Task: estimate the PBEsol on r2SCAN+rVV10 geometries result for a free-standing (011) slab of polar orthorhombic (Pca21) ZrO2 with 8 cation layers (polar axis along c, 1 HCl adsorbed on each surface per 38 Å² cell) (remark: not checked against measurements; includes the effect of the field from its faces' net charge; the bare film is only metastable; it may have no barrier to the lower form; only metastable).
Answer: mean HCl uptake energy per molecule, relative to the adsorbate-free film (negative if downhill) -2.102 eV

Task: estimate the one-shot HSE06 on r2SCAN+rVV10 orbitals and geometries result for a free-standing (001) slab of polar orthorhombic (Pca21) Hf0.5Zr0.5O2 with 6 cation layers (polar axis c, Hf and Zr in alternate planes, with 2 × (O replaced by NH) on each face per 26 Å² cell, faces named by its polarization as cut) (remark: not checked against measurements; the film left that phase as it relaxed, and what it became depends on the search; rough, as the bare film leaves this phase).
Answer: energy per O-to-NH exchange on the clean film by reaction with NH3 and loss of H2O (products minus reactants) 0.993 eV

Task: estimate the PBEsol on r2SCAN+rVV10 geometries result for a free-standing (101) slab of polar orthorhombic (Pca21) HfO2 with 8 cation layers (polar c axis, 1 O adsorbed as peroxide per 36 Å² cell on each surface) (remark: not checked against measurements; includes the effect of the field from its faces' net charge; the bare film is only metastable; it may have no barrier to the lower form; only metastable).
Answer: E_ads per O bound as peroxide (vs. bare film + O2, negative if favorable) -0.469 eV

Task: estimate the r2SCAN+rVV10 result for a free-standing 4-cation-layer (10-10) slab of hexagonal P-3m1 La2O3 (planes indexed in a 3.9 × 3.9 × 6.1 Å lattice, (2×1) surface mesh, loading of 2 H2O/48 Å² on each face) (remark: this method missed its lab check; the bare film is only metastable).
Answer: mean H2O uptake energy per molecule, relative to the adsorbate-free film (negative if downhill) -2.321 eV